Computed values

Fe3Br2Cl4 (space group P31m, no. 157)
functional: r²SCAN+rVV10
mass per unit volume: 4.00 g/cm³
E_hull (compound itself excluded from the hull): 11 meV/atom
atomization energy per atom: 3.54 eV/atom

Bi2LaBa3 (space group P4/mmm, no. 123)
functional: GGA-PBE
V/N: 42.9 Å^3/atom

Al2BaS4 (space group Ama2, no. 40), wavelength: 1550
functional: at 1550 nm, r²SCAN carried to HSE06's gap by Miller's rule
max. d_eff (phase-matched, λ = 1550 nm): 2.12 pm/V
phase-matched figure of merit d_eff²/n³ at 1550 nm: 0.555 pm²/V²
d_powder(1550 nm): 1.81 pm/V
maximum SHG coefficient d for parallel pump and harmonic polarizations at 1550 nm: 2.90 pm/V

PtCaGe (space group P213, no. 198)
functional: r²SCAN
heat of formation: -0.94 eV/atom

Ga2ZnGeN4 (space group I-4, no. 82)
functional: HSE06, on the structure from r²SCANh, of the electrons alone, at long wavelengths
HSE06 refractive index: 2.278
optical birefringence from the HSE06 hybrid functional: 0.003

RbGa3S5 (space group I212121)
functional: r²SCAN
heat of formation: -1.01 eV/atom

IrBaKP2 (space group Cmcm, no. 63)
functional: GGA-PBE
mass per unit volume: 5.51 g/cm³
E_hull (compound itself excluded from the hull): 145 meV/atom
atomization energy per atom: 4.02 eV/atom
DOS at the Fermi level: 0.38 per eV per atom

FeTlBr3 (space group Imma, no. 74)
functional: r²SCAN
maximum local moment m_max: 3.49 μ_B
net magnetization: 0.00 T

HgNa2Te (space group Fm-3m, no. 225)
functional: r²SCAN
K0: 23 GPa

VMnLiO4 (space group Cmcm, no. 63), element: Mn
functional: PBEsol+U+V (U and V by linear response)
largest atomic magnetic moment from PBEsol+U+V: 4.22 μ_B

Mo2BC (space group Cmcm), no spin
functional: r²SCAN
V/N: 10.3 Å^3/atom

ThZr2I6 (space group P63/mcm)
functional: r²SCAN+rVV10
V/N: 33.3 Å^3/atom